With GGA-PBEsol, we obtain for PtLuCd2 (#63) (cell parameters taken from Cd2LaPt) an average DOS within approximately ±0.2 eV of the Fermi level of 0.472 states/eV per atom.